| Crystal | Space group | Functional | Remark | Energy of mixing from Cu2HgPbS3Se and Cu2HgGeS3Se in the Cm structure [meV/atom] |
|---|---|---|---|---|
| PbHg2Cu4GeS6Se2 | Cm | LDA | doubtful: it includes the strain energy of another functional's geometry | 12.99 |